Q: What does DFT-HSE06 give for Au_Zn (site 2 of 2) in CdHgZnS3 [Pmm2] (site fraction 1/4) (remark: doubtful: it includes the strain energy of another functional's geometry)?
A: The substitution energy is 3.0 eV.

Q: What does DFT-r2SCAN give for Al_Pt in CaPtF6 [R-3] (site fraction 1/4) (remark: doubtful)?
A: The net spin moment of the cell is 1 μB.

Task: estimate the DFT-PBEsol result for Al3PAs2 [Cmc21].
Answer: calculated band gap 1.7 eV

Q: What does HSEsol give for the (010) Sn2GeSiO8 surface [Imm2] (9.7 Å thick)?
A: The calculated smallest direct gap is 2.745 eV.

Task: estimate the PET-MAD-S 1.6 (machine-learned potential) result for a neutral Sc vacancy in ScHf2ZrN4 [P2/m] (32-atom cell, from the pure elements).
Answer: defect formation energy 3.2 eV

Q: What does DFT-PBEsol give for Pt_Au (site 1 of 2) in AuCuSn2 [P-1] (site fraction 1/6)?
A: The density of states within about 0.4 eV of the Fermi level is 0.340 states/eV per atom.

Task: estimate the DFT-PBEsol result for the (10-10) surface of Ti2Si [P63/mmc] (15.2 Å film).
Answer: work function 4.1 eV

Q: What does MS2 give for neutral S_Pd (site 1 of 2) in SrPd2S4 [P21/m] (28-atom cell, chemical potentials of the pure elements) (remark: doubtful: it includes the strain energy of another functional's geometry)?
A: The defect formation energy is 2.2 eV.

Q: What does WC give for Nb3WC4 [R-3m] (remark: doubtful: it includes the strain energy of another functional's geometry)?
A: The energy of formation is -0.5 eV/atom.

Task: estimate the HISS result for the (11-20) Mg2CdZnTe4 surface [R3m] (4.5 Å thick).
Answer: calculated band gap 3.6 eV

Task: estimate the HISS result for the (11-20) Sc2AsSe surface [R-3m] (3.8 Å thick).
Answer: work function 3.2 eV

Task: estimate the DFT-HSE06 result for Ge_Sb (site 3 of 4) in Na3InSb2 [P21/c] (site fraction 1/16).
Answer: calculated gap between filled and empty levels 0.184 eV

Q: What does DFT-HSE06 give for Bi_Sr in LiSrP [P-6m2] (site fraction 1/8)?
A: The calculated widest gap near the Fermi level is 0.455 eV and the calculated gap between filled and empty levels is 0.000 eV.

Task: estimate the HSEsol result for the (001) pyrite-type SiN2 surface (8.9 Å thick).
Answer: calculated smallest direct gap 4.783 eV

Task: estimate the DFT-PBEsol result for the (100) double perovskite Sr2FeMoO6 surface [I4/m] (8.3 Å thick).
Answer: density of states within about 0.2 eV of the Fermi level 0.262 states/eV per atom, spin polarisation near the Fermi level -74.16 % and largest spin moment on one atom 3.329 μB

Task: estimate the HSEsol result for the (11-20) CsLaTe2 surface [R-3m] (11.7 Å thick).
Answer: electron affinity 2.5 eV